bare C54-TiSi2(001) surface relative to amorphous SiO2 (OH density 4.1 nm⁻²), initial uptake of MoO2Br2 with no inhibitor, at 10 Pa precursor
functional: transition-state theory on r2SCAN+rVV10 (no better than guessing on published processes)
remark: this method missed its lab check on sticking probabilities; first steps on ideal surfaces, not a film's selectivity; one patch of a glass that a learned potential made; the limits are for a further step that takes 1 s or no time; the slab has a lower form; this approach missed its lab check on selectivity; uptake on TiSi2(001) may be too high
lower limit of log10 of the uptake rate on TiSi2(001) over that on SiO2 at 250 °C: 2.2
lower limit of log10 of the uptake rate on TiSi2(001) over that on SiO2 at 400 °C: 2.8
lower limit of log10 of the uptake rate on TiSi2(001) over that on SiO2 at 550 °C: 3.2
upper bound of the log10 uptake-rate ratio of TiSi2(001) to SiO2 at 250 °C: 4.6
upper bound of the log10 uptake-rate ratio of TiSi2(001) to SiO2 at 400 °C: 4.7
upper bound of the log10 uptake-rate ratio of TiSi2(001) to SiO2 at 550 °C: 4.7